Within LAK + Boltzmann transport with a constant mean free path, LaRu2P2 (I4/mmm) (r2SCAN structure) (remark: not checked against measurements) is found to have a transverse orbital magnetoresistance Δρ/ρ (averaged over three axes, with field times mean free path at 100 T nm) of 0.34 %, a transverse orbital magnetoresistance Δρ/ρ (averaged over three axes, with field times mean free path at 1000 T nm) of 15 %, a longitudinal orbital magnetoresistance Δρ/ρ (averaged over three axes, with field times mean free path at 100 T nm) of 0.15 % and a longitudinal orbital magnetoresistance Δρ/ρ (averaged over three axes, with field times mean free path at 1000 T nm) of 7.6 %. Within LAK + Boltzmann transport with a constant mean free path, Sc5Re2C7 (Cmmm, No. 65) (r2SCAN structure, axes c < a < b) (remark: not checked against measurements) is found to have a transverse orbital magnetoresistance Δρ/ρ (averaged over three axes, with field times mean free path at 100 T nm) of 1.6 %, a transverse orbital magnetoresistance Δρ/ρ (averaged over three axes, with field times mean free path at 1000 T nm) of 52 %, a longitudinal orbital magnetoresistance Δρ/ρ (averaged over three axes, with field times mean free path at 100 T nm) of 0.90 % and a longitudinal orbital magnetoresistance Δρ/ρ (averaged over three axes, with field times mean free path at 1000 T nm) of 21 %. TiRh3 (Pm-3m, No. 221) (r2SCAN structure) was studied in r²SCAN + Boltzmann transport with a constant mean free path (remark: not checked against measurements), where its transverse orbital magnetoresistance Δρ/ρ (averaged over three axes, with field times mean free path at 100 T nm) equals 0.41 %, its transverse orbital magnetoresistance Δρ/ρ (averaged over three axes, with field times mean free path at 1000 T nm) equals 18 %, its longitudinal orbital magnetoresistance Δρ/ρ (averaged over three axes, with field times mean free path at 100 T nm) equals 0.14 % and its longitudinal orbital magnetoresistance Δρ/ρ (averaged over three axes, with field times mean free path at 1000 T nm) equals 3.8 %. Within HSE06 + Boltzmann transport with a constant mean free path, Pt5ZnP (P4/mmm) (r2SCAN structure) (remark: not checked against measurements) is found to have a transverse orbital magnetoresistance Δρ/ρ (averaged over three axes, with field times mean free path at 100 T nm) of 1.4 %, a transverse orbital magnetoresistance Δρ/ρ (averaged over three axes, with field times mean free path at 1000 T nm) of 29 %, a longitudinal orbital magnetoresistance Δρ/ρ (averaged over three axes, with field times mean free path at 100 T nm) of 0.42 % and a longitudinal orbital magnetoresistance Δρ/ρ (averaged over three axes, with field times mean free path at 1000 T nm) of 13 %. Ir2P (Fm-3m) (r2SCAN structure) was studied in LAK + Boltzmann transport with a constant mean free path (remark: not checked against measurements; the lattice has imaginary phonons at 295 K in one or more functionals), where its transverse orbital magnetoresistance Δρ/ρ (averaged over three axes, with field times mean free path at 100 T nm) equals 0.46 %, its transverse orbital magnetoresistance Δρ/ρ (averaged over three axes, with field times mean free path at 1000 T nm) equals 16 %, its longitudinal orbital magnetoresistance Δρ/ρ (averaged over three axes, with field times mean free path at 100 T nm) equals 0.13 % and its longitudinal orbital magnetoresistance Δρ/ρ (averaged over three axes, with field times mean free path at 1000 T nm) equals 3.0 %. CrP2 (C2/m) (r2SCAN structure, axes b < c < a) was studied in r²SCAN + Boltzmann transport with a constant mean free path (remark: not checked against measurements), where its transverse orbital magnetoresistance Δρ/ρ (averaged over three axes, with field times mean free path at 100 T nm) equals 0.33 %, its transverse orbital magnetoresistance Δρ/ρ (averaged over three axes, with field times mean free path at 1000 T nm) equals 22 %, its longitudinal orbital magnetoresistance Δρ/ρ (averaged over three axes, with field times mean free path at 100 T nm) equals 0.12 % and its longitudinal orbital magnetoresistance Δρ/ρ (averaged over three axes, with field times mean free path at 1000 T nm) equals 5.4 %. YOsB2 (Pnma) (r2SCAN structure, axes b < a < c) was studied in HSE06 + Boltzmann transport with a constant mean free path (remark: not checked against measurements), where its transverse orbital magnetoresistance Δρ/ρ (averaged over three axes, with field times mean free path at 100 T nm) equals 2.4 %, its transverse orbital magnetoresistance Δρ/ρ (averaged over three axes, with field times mean free path at 1000 T nm) equals 71 %, its longitudinal orbital magnetoresistance Δρ/ρ (averaged over three axes, with field times mean free path at 100 T nm) equals 1.1 % and its longitudinal orbital magnetoresistance Δρ/ρ (averaged over three axes, with field times mean free path at 1000 T nm) equals 18 %. LuCuSn (P63mc) (r2SCAN structure) was studied in LAK + Boltzmann transport with a constant mean free path (remark: not checked against measurements), where its transverse orbital magnetoresistance Δρ/ρ (averaged over three axes, with field times mean free path at 100 T nm) equals 0.93 %, its transverse orbital magnetoresistance Δρ/ρ (averaged over three axes, with field times mean free path at 1000 T nm) equals 64 %, its longitudinal orbital magnetoresistance Δρ/ρ (averaged over three axes, with field times mean free path at 100 T nm) equals 0.14 % and its longitudinal orbital magnetoresistance Δρ/ρ (averaged over three axes, with field times mean free path at 1000 T nm) equals 5.0 %. Within r²SCAN + SOC + Boltzmann transport with a constant mean free path, BaPtIn2 (Cmcm, No. 63) (r2SCAN structure, axes a < c < b) (remark: not checked against measurements) is found to have a transverse orbital magnetoresistance Δρ/ρ (averaged over three axes, with field times mean free path at 100 T nm) of 1.7 %, a transverse orbital magnetoresistance Δρ/ρ (averaged over three axes, with field times mean free path at 1000 T nm) of 51 %, a longitudinal orbital magnetoresistance Δρ/ρ (averaged over three axes, with field times mean free path at 100 T nm) of 0.43 % and a longitudinal orbital magnetoresistance Δρ/ρ (averaged over three axes, with field times mean free path at 1000 T nm) of 10 %. Ta2V3Si (P63/mmc, No. 194) (r2SCAN structure) was studied in LAK + Boltzmann transport with a constant mean free path (remark: not checked against measurements), where its transverse orbital magnetoresistance Δρ/ρ (averaged over three axes, with field times mean free path at 100 T nm) equals 3.1 %, its transverse orbital magnetoresistance Δρ/ρ (averaged over three axes, with field times mean free path at 1000 T nm) equals 56 %, its longitudinal orbital magnetoresistance Δρ/ρ (averaged over three axes, with field times mean free path at 100 T nm) equals 1.4 % and its longitudinal orbital magnetoresistance Δρ/ρ (averaged over three axes, with field times mean free path at 1000 T nm) equals 23 %. Within HSE06 + Boltzmann transport with a constant mean free path, Y4Rh9Si5 (R-3m, No. 166) (r2SCAN structure) (remark: not checked against measurements) is found to have a transverse orbital magnetoresistance Δρ/ρ (averaged over three axes, with field times mean free path at 100 T nm) of 3.6 %, a transverse orbital magnetoresistance Δρ/ρ (averaged over three axes, with field times mean free path at 1000 T nm) of 75 %, a longitudinal orbital magnetoresistance Δρ/ρ (averaged over three axes, with field times mean free path at 100 T nm) of 1.6 % and a longitudinal orbital magnetoresistance Δρ/ρ (averaged over three axes, with field times mean free path at 1000 T nm) of 34 %. Pt5TlAs (P4/mmm, No. 123) (r2SCAN structure) was studied in PBEsol + Boltzmann transport with a constant mean free path (remark: not checked against measurements), where its transverse orbital magnetoresistance Δρ/ρ (averaged over three axes, with field times mean free path at 100 T nm) equals 1.5 %, its transverse orbital magnetoresistance Δρ/ρ (averaged over three axes, with field times mean free path at 1000 T nm) equals 45 %, its longitudinal orbital magnetoresistance Δρ/ρ (averaged over three axes, with field times mean free path at 100 T nm) equals 0.39 % and its longitudinal orbital magnetoresistance Δρ/ρ (averaged over three axes, with field times mean free path at 1000 T nm) equals 10 %. Within LAK + Boltzmann transport with a constant mean free path, LuGa3 (Pm-3m) (r2SCAN structure) (remark: not checked against measurements) is found to have a transverse orbital magnetoresistance Δρ/ρ (averaged over three axes, with field times mean free path at 100 T nm) of 1.5 %, a transverse orbital magnetoresistance Δρ/ρ (averaged over three axes, with field times mean free path at 1000 T nm) of 36 %, a longitudinal orbital magnetoresistance Δρ/ρ (averaged over three axes, with field times mean free path at 100 T nm) of 1.1 % and a longitudinal orbital magnetoresistance Δρ/ρ (averaged over three axes, with field times mean free path at 1000 T nm) of 22 %. LaRhIn2 (Cmcm, No. 63) (r2SCAN structure, axes a < c < b) was studied in LAK + Boltzmann transport with a constant mean free path (remark: not checked against measurements), where its transverse orbital magnetoresistance Δρ/ρ (averaged over three axes, with field times mean free path at 100 T nm) equals 1.8 %, its transverse orbital magnetoresistance Δρ/ρ (averaged over three axes, with field times mean free path at 1000 T nm) equals 41 %, its longitudinal orbital magnetoresistance Δρ/ρ (averaged over three axes, with field times mean free path at 100 T nm) equals 0.76 % and its longitudinal orbital magnetoresistance Δρ/ρ (averaged over three axes, with field times mean free path at 1000 T nm) equals 18 %. Within LAK + Boltzmann transport with a constant mean free path, Na2In (C2221) (r2SCAN structure, axes a < c < b) (remark: not checked against measurements; its Fermi surface is small, so slight doping could change this greatly) is found to have a transverse orbital magnetoresistance Δρ/ρ (averaged over three axes, with field times mean free path at 100 T nm) of 4.7 %, a transverse orbital magnetoresistance Δρ/ρ (averaged over three axes, with field times mean free path at 1000 T nm) of 180 %, a longitudinal orbital magnetoresistance Δρ/ρ (averaged over three axes, with field times mean free path at 100 T nm) of 0.98 % and a longitudinal orbital magnetoresistance Δρ/ρ (averaged over three axes, with field times mean free path at 1000 T nm) of 9.7 %. Within r²SCAN + SOC + Boltzmann transport with a constant mean free path, HfMo2 (Fd-3m, No. 227) (r2SCAN structure) (remark: not checked against measurements) is found to have a transverse orbital magnetoresistance Δρ/ρ (averaged over three axes, with field times mean free path at 100 T nm) of 0.49 %, a transverse orbital magnetoresistance Δρ/ρ (averaged over three axes, with field times mean free path at 1000 T nm) of 23 %, a longitudinal orbital magnetoresistance Δρ/ρ (averaged over three axes, with field times mean free path at 100 T nm) of 0.086 % and a longitudinal orbital magnetoresistance Δρ/ρ (averaged over three axes, with field times mean free path at 1000 T nm) of 3.4 %. Within r²SCAN + Boltzmann transport with a constant mean free path, Hf2Ga (I4/mcm, No. 140) (r2SCAN structure) (remark: not checked against measurements) is found to have a transverse orbital magnetoresistance Δρ/ρ (averaged over three axes, with field times mean free path at 100 T nm) of 2.0 %, a transverse orbital magnetoresistance Δρ/ρ (averaged over three axes, with field times mean free path at 1000 T nm) of 39 %, a longitudinal orbital magnetoresistance Δρ/ρ (averaged over three axes, with field times mean free path at 100 T nm) of 0.96 % and a longitudinal orbital magnetoresistance Δρ/ρ (averaged over three axes, with field times mean free path at 1000 T nm) of 17 %. Within LAK + Boltzmann transport with a constant mean free path, SrNi5P3 (Cmcm, No. 63) (r2SCAN structure, axes a < c < b) (remark: not checked against measurements) is found to have a transverse orbital magnetoresistance Δρ/ρ (averaged over three axes, with field times mean free path at 100 T nm) of 2.5 %, a transverse orbital magnetoresistance Δρ/ρ (averaged over three axes, with field times mean free path at 1000 T nm) of 61 %, a longitudinal orbital magnetoresistance Δρ/ρ (averaged over three axes, with field times mean free path at 100 T nm) of 1.2 % and a longitudinal orbital magnetoresistance Δρ/ρ (averaged over three axes, with field times mean free path at 1000 T nm) of 17 %. Within HSE06 + Boltzmann transport with a constant mean free path, ScAlGe (Cmcm) (r2SCAN structure, axes a < c < b) (remark: not checked against measurements) is found to have a transverse orbital magnetoresistance Δρ/ρ (averaged over three axes, with field times mean free path at 100 T nm) of 1.2 %, a transverse orbital magnetoresistance Δρ/ρ (averaged over three axes, with field times mean free path at 1000 T nm) of 35 %, a longitudinal orbital magnetoresistance Δρ/ρ (averaged over three axes, with field times mean free path at 100 T nm) of 0.51 % and a longitudinal orbital magnetoresistance Δρ/ρ (averaged over three axes, with field times mean free path at 1000 T nm) of 15 %. Within r²SCAN + Boltzmann transport with a constant mean free path, MgZr2 (R-3m, No. 166) (r2SCAN structure) (remark: not checked against measurements) is found to have a transverse orbital magnetoresistance Δρ/ρ (averaged over three axes, with field times mean free path at 100 T nm) of 0.67 %, a transverse orbital magnetoresistance Δρ/ρ (averaged over three axes, with field times mean free path at 1000 T nm) of 34 %, a longitudinal orbital magnetoresistance Δρ/ρ (averaged over three axes, with field times mean free path at 100 T nm) of 0.49 % and a longitudinal orbital magnetoresistance Δρ/ρ (averaged over three axes, with field times mean free path at 1000 T nm) of 22 %. Within LAK + Boltzmann transport with a constant mean free path, La2Rh2Cd (P4/mbm) (r2SCAN structure) (remark: not checked against measurements) is found to have a transverse orbital magnetoresistance Δρ/ρ (averaged over three axes, with field times mean free path at 100 T nm) of 2.3 %, a transverse orbital magnetoresistance Δρ/ρ (averaged over three axes, with field times mean free path at 1000 T nm) of 47 %, a longitudinal orbital magnetoresistance Δρ/ρ (averaged over three axes, with field times mean free path at 100 T nm) of 1.1 % and a longitudinal orbital magnetoresistance Δρ/ρ (averaged over three axes, with field times mean free path at 1000 T nm) of 25 %. Within PBEsol + Boltzmann transport with a constant mean free path, CaRh2Ge2 (I4/mmm, No. 139) (r2SCAN structure) (remark: not checked against measurements) is found to have a transverse orbital magnetoresistance Δρ/ρ (averaged over three axes, with field times mean free path at 100 T nm) of 0.63 %, a transverse orbital magnetoresistance Δρ/ρ (averaged over three axes, with field times mean free path at 1000 T nm) of 16 %, a longitudinal orbital magnetoresistance Δρ/ρ (averaged over three axes, with field times mean free path at 100 T nm) of 0.16 % and a longitudinal orbital magnetoresistance Δρ/ρ (averaged over three axes, with field times mean free path at 1000 T nm) of 6.6 %. Within r²SCAN + Boltzmann transport with a constant mean free path, W3NiB3 (Cmcm) (r2SCAN structure, axes a < b < c) (remark: not checked against measurements) is found to have a transverse orbital magnetoresistance Δρ/ρ (averaged over three axes, with field times mean free path at 100 T nm) of 1.6 %, a transverse orbital magnetoresistance Δρ/ρ (averaged over three axes, with field times mean free path at 1000 T nm) of 38 %, a longitudinal orbital magnetoresistance Δρ/ρ (averaged over three axes, with field times mean free path at 100 T nm) of 0.67 % and a longitudinal orbital magnetoresistance Δρ/ρ (averaged over three axes, with field times mean free path at 1000 T nm) of 15 %. B20 rhodium monogermanide (P213, No. 198) (r2SCAN structure) was studied in HSE06 + Boltzmann transport with a constant mean free path (remark: not checked against measurements), where its transverse orbital magnetoresistance Δρ/ρ (averaged over three axes, with field times mean free path at 100 T nm) equals 1.9 %, its transverse orbital magnetoresistance Δρ/ρ (averaged over three axes, with field times mean free path at 1000 T nm) equals 140 %, its longitudinal orbital magnetoresistance Δρ/ρ (averaged over three axes, with field times mean free path at 100 T nm) equals 0.38 % and its longitudinal orbital magnetoresistance Δρ/ρ (averaged over three axes, with field times mean free path at 1000 T nm) equals 10 %. NbPdSi (Pnma) (r2SCAN structure, axes b < a < c) was studied in r²SCAN + Boltzmann transport with a constant mean free path (remark: not checked against measurements), where its transverse orbital magnetoresistance Δρ/ρ (averaged over three axes, with field times mean free path at 100 T nm) equals 2.5 %, its transverse orbital magnetoresistance Δρ/ρ (averaged over three axes, with field times mean free path at 1000 T nm) equals 65 %, its longitudinal orbital magnetoresistance Δρ/ρ (averaged over three axes, with field times mean free path at 100 T nm) equals 1.6 % and its longitudinal orbital magnetoresistance Δρ/ρ (averaged over three axes, with field times mean free path at 1000 T nm) equals 29 %. Within r²SCAN + SOC + Boltzmann transport with a constant mean free path, ScRhSi (Pnma) (r2SCAN structure, axes b < a < c) (remark: not checked against measurements) is found to have a transverse orbital magnetoresistance Δρ/ρ (averaged over three axes, with field times mean free path at 100 T nm) of 0.77 %, a transverse orbital magnetoresistance Δρ/ρ (averaged over three axes, with field times mean free path at 1000 T nm) of 27 %, a longitudinal orbital magnetoresistance Δρ/ρ (averaged over three axes, with field times mean free path at 100 T nm) of 0.17 % and a longitudinal orbital magnetoresistance Δρ/ρ (averaged over three axes, with field times mean free path at 1000 T nm) of 6.2 %. Within HSE06 + Boltzmann transport with a constant mean free path, ZrTiTe4 (P2/m) (r2SCAN structure, axes b < c < a) (remark: not checked against measurements; without dispersion, so weakly bound layers or chains may lie too far apart) is found to have a transverse orbital magnetoresistance Δρ/ρ (averaged over three axes, with field times mean free path at 100 T nm) of 4.8 %, a transverse orbital magnetoresistance Δρ/ρ (averaged over three axes, with field times mean free path at 1000 T nm) of 120 %, a longitudinal orbital magnetoresistance Δρ/ρ (averaged over three axes, with field times mean free path at 100 T nm) of 2.2 % and a longitudinal orbital magnetoresistance Δρ/ρ (averaged over three axes, with field times mean free path at 1000 T nm) of 23 %. Within HSE06 + Boltzmann transport with a constant mean free path, BaNb7O9 (P4/mmm, No. 123) (r2SCAN structure) (remark: not checked against measurements) is found to have a transverse orbital magnetoresistance Δρ/ρ (averaged over three axes, with field times mean free path at 100 T nm) of 2.5 %, a transverse orbital magnetoresistance Δρ/ρ (averaged over three axes, with field times mean free path at 1000 T nm) of 83 %, a longitudinal orbital magnetoresistance Δρ/ρ (averaged over three axes, with field times mean free path at 100 T nm) of 1.4 % and a longitudinal orbital magnetoresistance Δρ/ρ (averaged over three axes, with field times mean free path at 1000 T nm) of 25 %. Ni3AuSi6 (R-3m, No. 166) (r2SCAN structure) was studied in HSE06 + Boltzmann transport with a constant mean free path (remark: not checked against measurements), where its transverse orbital magnetoresistance Δρ/ρ (averaged over three axes, with field times mean free path at 100 T nm) equals 1.2 %, its transverse orbital magnetoresistance Δρ/ρ (averaged over three axes, with field times mean free path at 1000 T nm) equals 47 %, its longitudinal orbital magnetoresistance Δρ/ρ (averaged over three axes, with field times mean free path at 100 T nm) equals 1.0 % and its longitudinal orbital magnetoresistance Δρ/ρ (averaged over three axes, with field times mean free path at 1000 T nm) equals 33 %. YPdGe (Imm2) (r2SCAN structure, axes a < c < b) was studied in r²SCAN + Boltzmann transport with a constant mean free path (remark: not checked against measurements), where its transverse orbital magnetoresistance Δρ/ρ (averaged over three axes, with field times mean free path at 100 T nm) equals 3.7 %, its transverse orbital magnetoresistance Δρ/ρ (averaged over three axes, with field times mean free path at 1000 T nm) equals 93 %, its longitudinal orbital magnetoresistance Δρ/ρ (averaged over three axes, with field times mean free path at 100 T nm) equals 1.3 % and its longitudinal orbital magnetoresistance Δρ/ρ (averaged over three axes, with field times mean free path at 1000 T nm) equals 21 %. Within HSE06 + Boltzmann transport with a constant mean free path, Ta2Se8I (I422, No. 97) (r2SCAN structure) (remark: not checked against measurements; without dispersion, so weakly bound layers or chains may lie too far apart; this method found a gap on its coarse mesh, which may be false) is found to have a transverse orbital magnetoresistance Δρ/ρ (averaged over three axes, with field times mean free path at 100 T nm) of 4.5 %, a transverse orbital magnetoresistance Δρ/ρ (averaged over three axes, with field times mean free path at 1000 T nm) of 51 %, a longitudinal orbital magnetoresistance Δρ/ρ (averaged over three axes, with field times mean free path at 100 T nm) of 4.2 % and a longitudinal orbital magnetoresistance Δρ/ρ (averaged over three axes, with field times mean free path at 1000 T nm) of 61 %. Within r²SCAN + Boltzmann transport with a constant mean free path, LuAuSi (P-6m2) (r2SCAN structure) (remark: not checked against measurements) is found to have a transverse orbital magnetoresistance Δρ/ρ (averaged over three axes, with field times mean free path at 100 T nm) of 1.4 %, a transverse orbital magnetoresistance Δρ/ρ (averaged over three axes, with field times mean free path at 1000 T nm) of 76 %, a longitudinal orbital magnetoresistance Δρ/ρ (averaged over three axes, with field times mean free path at 100 T nm) of 0.15 % and a longitudinal orbital magnetoresistance Δρ/ρ (averaged over three axes, with field times mean free path at 1000 T nm) of 3.1 %.